Computed values

When SrMg5Sn2O (Cm) is calculated with r²SCAN, the electronic density of states near the Fermi level (within about 0.2 eV) is 0.265 states/eV per atom.
When rhombohedral In2 Se6 Zn3 (R3) (uniaxial strain ε = +1.5% along [112̄0]) is calculated with HSE12, the calculated band-gap energy is 2.20 eV.
We ran r2SCAN+rVV10 on C7H6N4O (P-1) (remark: doubtful) and found that its electron band mass is 5.14 m_0.
We ran PBEsol on AgAlSiTe4 (I-4) and found that its E_f is -0.18 eV atom⁻¹.
We ran PET-OMAD-S (machine-learned potential) on rhombohedral Hf1 Nb3 O8 (R3̄m) (biaxial ε∥ = -2%, (0001) plane) and found that its strain energy is 8.730 meV/atom and its average in-plane normal stress (+ tensile, − compressive) is -7.122 GPa.
We ran PET-OMAD-S (machine-learned potential) on rhombohedral Ir1 Ni1 Si4 (R3̄m) and found that its atomic volume is 14.2 Å^3/atom.
We ran LDA on Ti2FeN (R-3m) and found that its atomic volume is 11.0 Å^3/atom.
We ran HSE06 on orthorhombic Au1 Cs1 Se2 Zn1 (Cmme) and found that its electron band mass is 0.32 m_0.
We ran LDA on monoclinic Ag2 Li2 S4 Ti1 (Cm) (remark: doubtful: it includes the strain energy of another functional's geometry) and found that its energy relative to the ordered I4̄2m structure is -23.79 meV/atom.
When orthorhombic Cd1 K2 Si1 Te4 (Fmm2) is calculated with HSE06, the maximum first-shell K–neighbour separation r_max is 4.342 Å.
When rhombohedral Bi1 La1 O6 Sr1 Zr1 (R3) is calculated with mBJ, the onset of the high-absorption region (α ≥ 10/μm) is 5.089 eV, the R(589 nm) is 11.92 %, the index of refraction at 589 nm is 2.055, the k (589 nm) is 0.000, the index of refraction at 193 nm is 2.534 and the k (193 nm) is 1.166.
When tetragonal Ag2 Ge2 Sm1 (I4/mmm) (biaxial ε∥ = +1%, (001) plane) is calculated with PBEsol, the calculated band-gap energy is 0.00 eV.